When an In atom (neighbours O at 2.12, 2.15, 2.15, 2.27 and 2.38 Å; H at 1.80 Å; nearest metal In at 3.30 Å; 1.8 Å from the defect) at interstitial H (charge -1; as H on metal; nearest metals In at 1.8 Å, In at 1.9 Å, Ga at 2.8 Å, Ga at 3.2 Å and In at 3.5 Å) in amorphous indium gallium oxide with an atomic In:Ga ratio of 3:1 is calculated with LAK on r2SCAN geometries (remark: such values missed their lab check, which had only other elements; a learned potential made the glass; usually not the lowest form at this charge), the quadrupole coupling C_Q of ¹¹⁵In is -189 MHz and the field-gradient asymmetry η is 0.84.

When an In atom (bonded to 6 O; 3.77 Å from the defect) at an O vacancy (charge +2; the missing O was bonded to 2 Ga and 1 Zn; nearest metals Ga at 1.6 Å, Zn at 1.9 Å, Zn at 2.5 Å, Ga at 2.8 Å and Zn at 3.1 Å) in amorphous InGaZnO4 is calculated with LAK on r2SCAN geometries (remark: such values missed their lab check, which had only other elements; a learned potential made the glass; includes a lasting rearrangement of the glass), the quadrupole coupling C_Q of ¹¹⁵In is -220 MHz.